Simulation summary

ordered Cd$_{0.75}$Zn$_{0.25}$Se$_{0.75}$Te$_{0.25}$ (Cm, #8), at 1.5 GPa by r2SCAN0 => theoretical min. direct gap 2.329 eV
copper aluminum telluride (Pm, #6) by LDA => theoretical min. direct gap 0.696 eV [experimental value: CuAlTe2 (I-42d): band gap 2.06 eV]
tellurium disulfide (R-3m, #166), -3% isotropic strain within the (0001) plane by rVV10 => theoretical min. direct gap 0.470 eV
strontium peroxide (C2/c, #15), -2.25% isotropic strain within the (001) plane by DD-RSH-CAM => theoretical min. direct gap 7.740 eV
Pb$_2$ZnSn$_3$Se$_6$ (C2/m, #12), at the lattice parameters of Pb$_2$CdSn$_3$Se$_6$ by HSE => theoretical min. direct gap 0.951 eV
In$_4$Al$_2$AsPSb$_4$ (C2, #5), at 2 GPa by MN12-SX => theoretical min. direct gap 0.545 eV
Y2PbSnO6 (R-3), on the lattice of La2PbSnO6 by GW (G0W0@PBEsol) => theoretical min. direct gap 3.997 eV
ordered AlAs$_{0.75}$Sb$_{0.25}$ (R3m, #160) by r²SCAN => theoretical min. direct gap 1.237 eV
MgCuP (F-43m, #216) by HSE => theoretical min. direct gap 1.842 eV, directional harmonic mean hole mass ⟨1/m$_h$*⟩⁻¹ 0.271 m0
NaMgBN$_2$ (I-4m2, #119), uniaxially strained by -2.25% along [001], zero transverse strain by GGA-PBEsol => theoretical min. direct gap 2.840 eV
Si5C4Ge (I-4) by r2SCANh => theoretical min. direct gap 1.872 eV
ordered ZnGa$_{1.5}$In$_{0.5}$O$_4$ (R-3m, #166) by B1WC => theoretical min. direct gap 3.563 eV
Ba3Ti2O7 (I4/mmm) by GGA-PBEsol => theoretical min. direct gap 1.952 eV
KMgAsCl6 (P312), on the lattice of KMgSbCl6 by B3PW91 => theoretical min. direct gap 4.881 eV
BeAg2SnTe4 (I-42m, No. 121) by HSE (remark: doubtful) => theoretical min. direct gap 0.364 eV
KAgF$_2$ (P6$_3$/mmc, #194), +1.5% isotropic strain within the (11-20) plane by DD-PBE0 => theoretical min. direct gap 6.349 eV